HSE06 on r2SCAN geometries predicts that anatase TiO2 (I41/amd) with Ge on 6.25% of the Ti sites (1.8×10²¹ cm⁻³) (periodic array of neutral dopants, at the undoped r2SCAN lattice, no spin-orbit coupling) (remark: not checked against measurements) has a valence band edge shift due to doping (lowest split component) of -0.071 eV, a share of the valence-band-edge spectral weight in the lowest split level of 29 %, a shift of the second-lowest VBM sublevel (doped − undoped) of 0.051 eV and a weight of the second-lowest split VBM level in the spectral function of 70 %.

LAK on r2SCAN geometries gives diamond (Fd-3m) with 1.56% of the C atoms replaced by Ge (2.8×10²¹ cm⁻³) (periodic neutral impurities, r2SCAN lattice of the undoped host, spin-orbit coupling neglected) (remark: not checked against measurements) a valence band edge shift due to doping (lowest split component) of -1.703 eV, a share of the valence-band-edge spectral weight in the lowest split level of 8 %, a shift of the second-lowest VBM sublevel (doped − undoped) of 0.231 eV and a weight of the second-lowest split VBM level in the spectral function of 89 %.

TASK on r2SCAN geometries gives Si (Fd-3m) with O on 3.12% of the Si sites (1.5×10²¹ cm⁻³) (periodic array of neutral dopants, at the undoped r2SCAN lattice, site symmetry mm2, no spin-orbit coupling) (remark: not checked against measurements; the host is distorted throughout the cell) a valence band edge shift due to doping (lowest split component) of -0.356 eV, a share of the valence-band-edge spectral weight in the lowest split level of 42 %, a shift of the second-lowest VBM sublevel (doped − undoped) of 0.136 eV, a weight of the second-lowest split VBM level in the spectral function of 28 %, a doping-induced shift of the third-lowest level into which the valence band edge splits of 1.132 eV and a third-lowest split VB-edge level spectral weight of 13 %.

HSE06 on r2SCAN geometries predicts that GaAlAs<sub>2</sub> (P-4m2) with a substitutional Cd concentration of 6.8×10²⁰/cm³ (6.25% of Al lattice sites) (ordered alloy phase, periodic dopants in the neutral charge state, undoped r2SCAN lattice vectors, spin-orbit effects omitted) (remark: not checked against measurements) has a valence band edge shift due to doping (lowest split component) of -0.629 eV, a share of the valence-band-edge spectral weight in the lowest split level of 7 %, a shift of the second-lowest VBM sublevel (doped − undoped) of 0.142 eV and a weight of the second-lowest split VBM level in the spectral function of 90 %.

HSE06 on r2SCAN geometries predicts that P-site-doped InP (F-43m) with 6.1×10²⁰ Cl atoms per cm³ (3.12% of that sublattice) (periodic array of neutral dopants, at the undoped r2SCAN+rVV10 lattice, site symmetry m, no spin-orbit coupling) (remark: not checked against measurements; the host is distorted throughout the cell) has a valence band edge shift due to doping (lowest split component) of -0.287 eV, a share of the valence-band-edge spectral weight in the lowest split level of 9 %, a shift of the second-lowest VBM sublevel (doped − undoped) of -0.090 eV, a weight of the second-lowest split VBM level in the spectral function of 60 %, a doping-induced shift of the third-lowest level into which the valence band edge splits of 0.139 eV and a third-lowest split VB-edge level spectral weight of 22 %.

TASK on r2SCAN geometries predicts that ZnSe (space group F-43m) doped with Sb to 1.4×10²¹ cm⁻³ (6.25% substitution of Se) (periodic neutral impurities, r2SCAN lattice of the undoped host, spin-orbit coupling neglected) (remark: not checked against measurements; its carriers are neither clearly free nor bound; the valence band edge is ill-defined) has a change in energy with doping of the lowest level split from the top of the valence band, for minority spin of -0.344 eV, a spectral weight of the lowest sublevel of the split VB edge for minority spin of 41 %, a dopant-induced shift ΔE of the second-lowest sublevel of the minority-spin valence-band edge of 0.631 eV and a spectral weight of the next-to-lowest minority-spin level formed by the splitting of the top of the valence band of 56 %.

HSE06 on r2SCAN geometries gives C-doped AlN (P63mc, 6.25% of Al sites substituted, 3.0×10²¹ cm⁻³) (periodic array of neutral dopants, undoped r2SCAN lattice, site symmetry m, no SOC) (remark: not checked against measurements) a dopant-induced shift ΔE of the lowest-lying sublevel of the majority-spin valence-band edge of -0.086 eV, a spectral weight, lowest split VBM level (majority spin) of 67 %, a doping-induced energy shift of the second-lowest VBM sublevel, majority spin of 0.501 eV and a majority-spin spectral weight of the second-lowest level of the split valence band edge of 17 %.

LAK on r2SCAN+rVV10 geometries gives W-site-doped 2H-WSe<sub>2</sub> (P63/mmc) with an atomic ratio Hf/(W + Hf) of 4.17% (6.7×10²⁰ cm⁻³) (layered bulk crystal, periodic neutral dopants, pristine r2SCAN+rVV10 cell, no SOC) (remark: not checked against measurements) a valence band edge shift due to doping (lowest split component) of -0.562 eV, a share of the valence-band-edge spectral weight in the lowest split level of 12 %, a shift of the second-lowest VBM sublevel (doped − undoped) of 0.142 eV and a weight of the second-lowest split VBM level in the spectral function of 86 %.

LAK on r2SCAN geometries gives a 3C-SiC crystal (F-43m) with 3.0×10²¹ thallium atoms per cubic centimeter incorporated on 6.25% of its silicon sites (periodic neutral impurities, r2SCAN lattice of the undoped host, spin-orbit coupling neglected) (remark: not checked against measurements; its carriers are neither clearly free nor bound; the valence band edge is ill-defined) a change in energy with doping of the lowest level split from the top of the valence band, for minority spin of -0.567 eV, a spectral weight of the lowest sublevel of the split VB edge for minority spin of 37 %, a dopant-induced shift ΔE of the second-lowest sublevel of the minority-spin valence-band edge of 0.411 eV and a spectral weight of the next-to-lowest minority-spin level formed by the splitting of the top of the valence band of 53 %.

TASK on r2SCAN geometries gives substitutionally F-doped Zn<sub>2</sub>SnO<sub>4</sub> (P<sub>4122</sub>) (3.12% of O sites, 1.5×10²¹ cm⁻³) (neutral dopants in a periodic cell, adjacent to 3 Zn and 1 Sn, pure-host r2SCAN lattice, point group 1 at the site, spin-orbit coupling excluded) (remark: not checked against measurements; another form is close in energy, and other methods may prefer it) a valence band edge shift due to doping (lowest split component) of -0.041 eV, a share of the valence-band-edge spectral weight in the lowest split level of 40 %, a shift of the second-lowest VBM sublevel (doped − undoped) of 0.019 eV and a weight of the second-lowest split VBM level in the spectral function of 37 %.

TASK on r2SCAN geometries gives β-phase Ga<sub>2</sub>O<sub>3</sub> (C2/m) at a doping level of 1.6×10²¹ cm⁻³ (Bi substituting for 4.17% of the Ga atoms) (periodically repeated neutral dopants, site with 6 O neighbors and point symmetry m, r2SCAN lattice constants of the pristine host, no SOC) (remark: not checked against measurements) a valence band edge shift due to doping (lowest split component) of -0.071 eV, a share of the valence-band-edge spectral weight in the lowest split level of 15 %, a shift of the second-lowest VBM sublevel (doped − undoped) of 0.006 eV and a weight of the second-lowest split VBM level in the spectral function of 72 %.

HSE06 on r2SCAN geometries gives GaN (P63mc) with Sn on 6.25% of the N sites (2.7×10²¹ cm⁻³) (periodic array of neutral dopants, at the undoped r2SCAN lattice, no spin-orbit coupling) (remark: not checked against measurements) a dopant-induced shift ΔE of the lowest-lying sublevel of the majority-spin valence-band edge of -0.692 eV, a spectral weight, lowest split VBM level (majority spin) of 8 %, a doping-induced energy shift of the second-lowest VBM sublevel, majority spin of -0.152 eV, a majority-spin spectral weight of the second-lowest level of the split valence band edge of 64 %, a dopant-induced energy shift of the third-lowest component of the split VBM, majority-spin channel of 2.961 eV and a majority-spin spectral weight of the third-lowest split valence-band-edge level of 13 %.